Calculated properties

one Ta atom on free-standing monolayer 1H-TaS2 with one Ta vacancy, where it lands
functional: rev-vdW-DF2
remark: the same calculation in r2SCAN+rVV10 missed its lab check
out-of-plane distance from the centre plane of the sheet: 0.00 angstrom

one Ar atom on free-standing graphene with a six-atom hole (one ring), in its physisorption well
functional: r2SCAN+rVV10
out-of-plane distance from the sheet's midplane: 2.27 angstrom
off-center distance from the middle of the defect, parallel to the surface: 0.03 angstrom
atoms-in-molecules (Bader) charge of the argon atom: -0.01 e
minimum Ar(guest)–C(sheet) distance: 3.68 angstrom
largest sheet-atom displacement: 0.01 angstrom
total magnetic moment μ_tot (spin contribution): 0.00 μB

single Pt adatom on a free-standing pristine 1T-TiS2 monolayer, where it lands
functional: r2SCAN+rVV10
remark: this method missed its lab check
out-of-plane distance from the centre plane of the sheet: 1.91 angstrom

Ru (single atom) / free-standing pristine 1L InSe, where it lands
functional: r2SCAN+rVV10
remark: this method missed its lab check
out-of-plane distance from the centre plane of the sheet: 4.09 angstrom

lone molybdenum atom on a free-standing one-layer 1H-TaS2 membrane with one vacant S column (two S atoms missing), at the transition state for passing through
functional: rev-vdW-DF2
out-of-plane distance from the centre plane of the sheet: 0.00 angstrom
electrons lost by Mo according to Bader charge analysis: 0.01 e
Hirshfeld moment on Mo: 0.00 μB
net spin magnetization: 0 μB
closest Mo–Ta distance: 2.40 angstrom
closest Mo–S distance: 2.51 angstrom

single iridium atom on free-standing graphene with a divacancy whose 4 rim atoms alternate N, O, N, ..., where it lands
functional: r2SCAN+rVV10
remark: this method missed its lab check
out-of-plane distance from the centre plane of the sheet: 0.02 angstrom

one Li atom on free-standing graphene with a four-atom hole (one C and its three neighbours) whose 6 rim atoms each carry one H, where it lands
functional: r2SCAN+rVV10
remark: this method missed its lab check
out-of-plane distance from the centre plane of the sheet: 1.41 angstrom

lone niobium atom on a free-standing one-layer 1H-MoSe2 membrane with one vacant Se column (two Se atoms missing), where it lands
functional: r2SCAN+rVV10
remark: this method missed its lab check
out-of-plane distance from the centre plane of the sheet: 1.72 angstrom

one Se atom on substrate-free graphene with a hexagonal six-vacancy cluster and N_C substitutions at its 6 rim sites, at its deepest site
functional: r2SCAN+rVV10
out-of-plane distance from the sheet's midplane: 0.00 angstrom
atoms-in-molecules (Bader) charge of the selenium atom: 0.87 e
magnetic moment in the PAW sphere of Se: 0.02 μB
minimum Se(guest)–N(sheet) distance: 1.99 angstrom
largest sheet-atom displacement: 0.09 angstrom

one Pt atom on free-standing pristine graphene, at 2% biaxial tension, where it lands
functional: r2SCAN+rVV10
remark: this method missed its lab check
out-of-plane distance from the centre plane of the sheet: 2.03 angstrom

one In atom on unsupported perfect graphene, at the transition state for passing through
functional: r2SCAN+rVV10
out-of-plane distance from the centre plane of the sheet: 0.07 angstrom
electrons lost by In according to Bader charge analysis: 1.40 e
Hirshfeld moment on In: 0.02 μB
net spin magnetization: 1 μB
closest In–C distance: 1.98 angstrom
energy cost of deforming the sheet: 14.17 eV

lone bismuth atom on a free-standing one-layer 1H-MoS2 membrane with one vacant S column (two S atoms missing), at the transition state for passing through
functional: r2SCAN+rVV10
out-of-plane distance from the centre plane of the sheet: 0.00 angstrom
electrons lost by Bi according to Bader charge analysis: -0.04 e
Hirshfeld moment on Bi: 0.01 μB
net spin magnetization: 1 μB
closest Bi–Mo distance: 2.55 angstrom
energy cost of deforming the sheet: 5.21 eV

one Cs atom on free-standing graphene with a four-atom hole (one C and its three neighbours) whose 6 rim atoms each carry one H, where it lands
functional: r2SCAN+rVV10
remark: this method missed its lab check
out-of-plane distance from the centre plane of the sheet: 2.80 angstrom

one Mo atom on free-standing monolayer 1T-ZrS2 with two S vacancies, one in each face and as close as they can be, at its deepest site
functional: r2SCAN+rVV10
out-of-plane distance from the centre plane of the sheet: 1.91 angstrom
electrons lost by Mo according to Bader charge analysis: 0.37 e
closest Mo–S distance: 2.32 angstrom
closest Mo–Zr distance: 2.83 angstrom

Sb adatom on a free-standing 1T-ZrS2 monolayer with a nearest-neighbour S divacancy across the layer, one vacancy in the top and one in the bottom face, where it lands
functional: r2SCAN+rVV10
remark: this method missed its lab check
out-of-plane distance from the centre plane of the sheet: 1.92 angstrom

lone Cr atom on a substrate-free pristine 1H-WS2 single layer, at the transition state for passing through
functional: r2SCAN+rVV10
out-of-plane distance from the centre plane of the sheet: 0.61 angstrom
electrons lost by Cr according to Bader charge analysis: 0.84 e
Hirshfeld moment on Cr: 0.36 μB
net spin magnetization: 0 μB
closest Cr–S distance: 2.18 angstrom
closest Cr–W distance: 2.20 angstrom